First-principles data

vdW-DF3-opt1 gives the (110) cubic Ti2RuRh surface (space group Fm-3m) (10.8 Å thick film) a work function of 4.6 eV.

GGA-PBEsol gives the (010) monoclinic LaCoAl surface (space group C2/m) (4.4 Å thick film) a work function of 2.3 eV.

HSE gives the (110) orthorhombic Hf2MoPtSi2 surface (space group Pmc2_1) (10.1 Å thick film) a work function of 4.7 eV.

GGA-PBEsol gives the (10-10) hexagonal Ag5Se surface (space group P-62m) (17.5 Å thick film) a work function of 5.0 eV.

HSE gives a (110)-oriented slab of SrCd2 (≈11 Å thick, Cd → Zn substitution at the outermost Cd sites) a work function of 3.1 eV.

HSE predicts that the (001) orthorhombic CoGa2 surface (space group Cmcm) (22.4 Å thick film) has a work function of 4.1 eV.

DFT-LDA gives the (010) monoclinic La5YAs6 surface (space group C2/m) (12.8 Å thick film) (remark: doubtful) a work function of 3.4 eV.

HSE12s predicts that the (100) tetragonal MgNi2Si2 surface (space group I4/mmm) (11.4 Å thick film) has a work function of 4.6 eV.